hexagonal 2H-WSe2 (P63/mmc) with Se sites 2.08% occupied by P (6.7×10²⁰ dopants/cm³) (ordered uncharged dopants in a bulk layered crystal, r2SCAN+rVV10-optimized lattice of the undoped material, spin-orbit effects ignored) was studied in LAK on r²SCAN+rVV10 geometries (remark: not checked against measurements), where its number of free holes per dopant equals 1.
R3m γ-InSe with 6.25% As_Se (As concentration 1.1×10²¹ cm⁻³) (3D bulk layered phase, charge-neutral ordered dopants, site bonded to 3 In, lower half of its layer along z, undoped r2SCAN+rVV10 cell, 3m dopant site, no spin-orbit) was studied in TASK on r²SCAN+rVV10 geometries (remark: not checked against measurements; another form is close in energy, and other methods may prefer it), where its number of free holes per dopant equals 1.
Zn-substituted GaP (F-43m, 3.12% Zn occupancy on the Ga site, 7.7×10²⁰ cm⁻³) (neutral dopants in a periodic supercell, undoped r2SCAN lattice parameters, without SOC) was studied in r²SCAN (remark: not checked against measurements), where its number of free holes per dopant equals 1.
Within LAK on r²SCAN geometries, C-substituted GaSb (F-43m, 3.12% C occupancy on the Sb site, 5.5×10²⁰ cm⁻³) (periodic dopant array, charge state q = 0, cell fixed to the undoped r2SCAN+rVV10 lattice, no SOC) (remark: not checked against measurements) is found to have a number of free holes per dopant of 1.
Within LAK on r²SCAN geometries, InAlP2 in the P-4m2 structure with 3.12% substitution of Al by Mg (3.4×10²⁰ cm⁻³) (ordered alloy phase, periodic dopants in the neutral charge state, undoped r2SCAN lattice vectors, spin-orbit effects omitted) (remark: not checked against measurements) is found to have a number of free holes per dopant of 1.
Zn-substituted AlSb (F-43m, 3.12% Zn occupancy on the Al site, 5.4×10²⁰ cm⁻³) (periodic dopant array, charge state q = 0, cell fixed to the undoped r2SCAN+rVV10 lattice, no SOC) was studied in r²SCAN (remark: not checked against measurements), where its number of free holes per dopant equals 1.